DFT results

When ordered AgI₀.₅Cl₀.₅ in #123 is calculated with DFT-LDA (remark: doubtful: the cell and its end members may not have kept one structure), the energy relative to the composition-weighted average of AgCl and AgI in their Fm3̄m forms is 30.34 meV/atom.